DFT (PBEsol) gives YLaO$_{4}$ in P1 (+4.5% biaxial strain in (010), no Poisson relaxation) a static dielectric constant κ of 22.5. r2SCAN meta-GGA gives silicon disulfide in P3$_{2}$21 (at p = 1.5 GPa) a static dielectric constant κ of 8.3. r2SCAN meta-GGA gives Cs2SeCl4Br2 in I4/mmm (-3% biaxial strain in the (001) plane) a static dielectric constant κ of 6.9. DFT-LDA gives PtLaAsO$_{6}$ in P312 (in the LaPtSbO$_{6}$ lattice) a static dielectric constant κ of 16.8. DFT (PBEsol) predicts that ZnTe in F-43m (remark: doubtful) has a static dielectric constant κ of 11.5. Experimentally, it has a static permittivity of 10.4 (zincblende). DFT (PBEsol) predicts that brownmillerite In$_{2}$Sr$_{2}$O$_{5}$ in Ima2 (under uniaxial strain of -0.8% in the [100] direction) (remark: doubtful) has a static dielectric constant κ of 13.6. r2SCAN meta-GGA predicts that Mg$_{2}$SrSe$_{3}$ in Immm (in the CaMg$_{2}$Se$_{3}$ lattice) has a static dielectric constant κ of 21.7. r2SCAN meta-GGA predicts that CdZnGeSe$_{4}$ in I$\bar{4}$ has a static dielectric constant κ of 9.6. DFT (PBEsol) gives Cs$_{2}$SiCl$_{5}$I in I4mm a static dielectric constant κ of 6.9. r2SCAN+D3(BJ)-ATM gives Sc2S3 in P21/m a static dielectric constant κ of 15.9. DFT (PBEsol) predicts that BiLaO$_{2}$Se in P2$_{1}$/m (under uniaxial strain of -1.5% in the [001] direction) has a static dielectric constant κ of 27.8. r2SCAN+D3(BJ)-ATM gives barium aluminum tantalate in Fm$\bar{3}$m a static dielectric constant κ of 23.3. r2SCAN+D3(BJ)-ATM gives Cu$_{2}$LuLaO$_{2}$S$_{2}$ in P4mm a static dielectric constant κ of 21.2. DFT (PBEsol) predicts that K2SrMg2S4 in C2/m has a static dielectric constant κ of 9.6. DFT (PBEsol) gives pyrite-type platinum pernitride (under uniaxial strain of -1.5% in the [001] direction) a static dielectric constant κ of 18.9. DFT (PBEsol) predicts that GaScCu$_{2}$Se$_{4}$ in I$\bar{4}$2m (remark: doubtful) has a static dielectric constant κ of 12.4. r2SCAN meta-GGA gives TiCaN$_{2}$ in P4/nmm (remark: doubtful: two programs disagree under PBEsol) a static dielectric constant κ of 28.6. r2SCAN meta-GGA gives CaSbO$_{2}$Cl in P2$_{1}$/m (-2% biaxial strain parallel to (001)) a static dielectric constant κ of 11.0. r2SCAN+D3(BJ) predicts that rock-salt CaO in Fm-3m (+0.8% uniaxial strain along [110]) has a static dielectric constant κ of 13.7. Experimentally, unstrained CaO (Fm-3m) has a static permittivity of 11.8 (283 K, at 2 MHz). r2SCAN meta-GGA gives ZnCu$_{2}$ICl$_{3}$ in Cm a static dielectric constant κ of 6.3. DFT (PBEsol) gives titanium dioxide(B) in C2/m (applied [001]–[010] shear of +0.75%) a static dielectric constant κ of 31.7. In experiments on unstrained TiO2 (phase not stated), the static permittivity is 87 (ceramic, at about 10 MHz, commercial substrate). r2SCAN+D3(BJ)-ATM gives YAlO3 in Imma a static dielectric constant κ of 21.6. Experiment gives YAlO3 (Pnma) a static permittivity of 16 (300 K, at 10 GHz). DFT (PBEsol) predicts that SnOsTaLi in F$\bar{4}$3m has a static dielectric constant κ of 37.8. DFT-LDA predicts that lithium tetraselenophosphate in P$\bar{4}$3m has a static dielectric constant κ of 4.4.